{"compound": "cubic RuAl", "space_group": "Pm-3m", "system": "complex of two manganese atoms replacing two aluminum atoms, CsCl-type structure, 108-site supercell, pair separation 4.23 Å (ideal site separation 4.22 Å), 2 shared host neighbours, antiparallel moments", "method": "DFT-r2SCAN", "remark": "not checked against measurements", "energy of the parallel-moment state relative to this magnetic state [eV]": 0.008}